According to HSE06-D3//r2SCAN+rVV10, WCl5 adsorbed on chlorinated rutile TiO2(110), with 2.6 terminal Cl and 2.6 bridging Cl per nm² (coverage 0.87 per nm², intact) (remark: not checked against measurements; the gap nearly closes, so it's sensitive to the cell and method; depends on the slab's thickness) has an Ead (negative values indicate attraction to the surface) of -1.52 eV. According to r2SCAN-D4//ωB97X-D3(BJ), the gas-phase dissociation SiBr(NMe2)2 → Si(NMe2)2 + Br (remark: not checked against measurements) has a bond dissociation energy D_0 of 2.53 eV. According to r2SCAN-D4/SMD//B3LYP-D4, the aqueous cleavage of the Ge-H bond of GeH(GeH3)2-H (a cluster model of germanium) by HF2⁻ (2 further explicit waters, etchant at 1 mol/L, direct path with no adduct) (remark: this method missed its lab check; ωB97M-V's barriers for Ge and SiGe are far above those from measured etch rates) has an activation free energy at 25 °C (largest rise from the reactants or any earlier minimum) of 122.0 kJ/mol and a per-bond log10 TST rate (rate in s⁻¹) for 1 M etchant at T = 25 °C of -8.6. According to ωB97M-V//ωB97X-D3(BJ), gaseous TiF2(NMe2) (name: (dimethylamido)difluorotitanium) has an energy of the optimised cation relative to the vertically ionised molecule of -0.26 eV. At the r2SCAN+rVV10//rev-vdW-DF2 level, AlH3(N(CH3)3)* → AlH3* + N(CH3)3* on the Al-terminated Al3Ta(110) surface (remark: the same calculation in rev-vdW-DF2 missed its lab check) shows a transition-state energy relative to the adsorbed reactant of 0.70 eV and an energy of the activated complex relative to the reactant in the gas phase of -1.13 eV. At the RPBE//r2SCAN+rVV10 level, the reaction SiH4(g) → SiH3* + H* (dissociative adsorption; SiH3 goes to the N atom and H to the Ga atom) at two bonded surface atoms (bare Ga and bare N) on clean GaN(11-20) (1.14 nm² cell) (remark: not checked against measurements) shows an E_ads before reaction (negative = bound) of 0.12 eV and a reaction energy ΔE, separated reactants → product of -0.92 eV. According to LAK on r2SCAN geometries, an O atom (bonded to 1 Ga and 2 Zn; to 1 Ga and 3 Zn without the defect; 3.96 Å from the defect) at an O vacancy holding one H (charge +1; as H on metal; the missing O was bonded to 1 In, 1 Ga and 2 Zn; nearest metals Ga at 1.9 Å, Zn at 2.3 Å, Zn at 2.4 Å, In at 2.5 Å and Zn at 3.2 Å) in amorphous InGaZnO4 (a-InGaZnO4) (remark: such values missed their lab check; a learned potential made the glass; the sign means little, as η is near 1) has a C_Q(¹⁷O) of 4.89 MHz. At the transition-state theory on r2SCAN+rVV10 level, the etch step (*Ge)(*GeH)(*Si)Si(OH) + HF(g) + H2O(g) → (*GeH)(*Si)SiF(OH) + *GeH + H2O(g) (HF breaking the Si-Ge back bond, with H2O as the proton's relay) on Si0.5Ge0.5(100) fully covered by OH–Si–Ge–H dimers, with the adsorbates on alternating sides of the row (Si site with initial bond lengths Si–O 1.66 Å, Si–Si 2.36 Å, Si–Ge 2.39 and 2.47 Å, cleavage of the 2.39 Å bond, 1.22 nm² surface cell) (remark: this method missed its lab check on barriers; one random arrangement of the alloy) shows a log10 of the rate constant in s⁻¹ for reaction from the adsorbed state at 25 °C of -15.7, a log10 of the rate constant in s⁻¹ for reaction from the adsorbed state at 250 °C of -3.6 and a log10 of the rate constant in s⁻¹ for reaction from the adsorbed state at 600 °C of 2.9. According to ωB97M-V without VV10//ωB97X-D3(BJ), gaseous ZrH(NHMe)3 (name: hydridotris(methylamido)zirconium) has a net dipole moment of 2.46 D. At the r2SCAN level, the 11 O atoms (those within 4 Å of the defect) at an O vacancy (charge +2; the missing O was bonded to 4 In; nearest metals In at 2.3 Å, In at 2.4 Å, In at 2.5 Å, In at 2.6 Å and In at 3.6 Å) in a-InGaZnO (In:Ga:Zn = 3:1:1) (remark: not checked against measurements; a learned potential made the glass; without the cell's charged background, about 0.2 eV higher per unit of positive charge) shows a mean initial-state chemical shift in O 1s binding energy with respect to the same sites in the defect-free host of 0.42 eV. At the r2SCAN ΔSCF level, B on Si's site next to Te on Si's site in diamond cubic Si (Fd-3m) (charge +1, atom: B with 3 Si at 2.08 Å and 1 Te at 2.40 Å, part of the defect) (remark: such values missed their lab check, which had only other elements; one k-point can split like atoms by about 0.3 eV) shows a B 1s binding energy minus that of boron substituting for silicon in charge state -1 of 1.51 eV, a B 1s initial-state CLS vs. B_Si (q = -1) of 1.50 eV and a final-state screening term in ΔEB(B 1s) relative to B_Si(q = -1) of 0.01 eV. At the harmonic transition-state theory on optB88-vdW//rev-vdW-DF2 level, the reaction Al(N(CH3)2)* → Al* + N(CH3)2* on Mo(110) (remark: the same calculation in rev-vdW-DF2 missed its lab check on barriers) shows a log₁₀ of the forward rate constant kf (s⁻¹) at 200 °C of 7.2, a log₁₀ of the forward rate constant kf (s⁻¹) at 300 °C of 8.2, a log₁₀ of the forward rate constant kf (s⁻¹) at 400 °C of 8.9 and a log10 of the reverse reaction rate per site in s⁻¹ at unit coverages and 300 °C of 7.1.